DFT results

crystal, symmetry, system, method, WF [eV]
intermetallic ScZrRuAg (110) surface, No. 99, 6.7-Å-thick slab, r²SCAN+D3(BJ), 3.93